Calculated properties

According to r²SCAN, the (11-2) surface plane of Co4GeP3 in P2_1/m (remark: on (11−2), nearest to Co) has a barrier to splitting gaseous H2 in r2SCAN of 0.09 eV.
At the r²SCAN level, the (120) surface of Pd4InAl in Pmn21 (remark: on (120), with the saddle 0.19 eV below the gas) shows a barrier to splitting gaseous H2 in r2SCAN of 0 eV.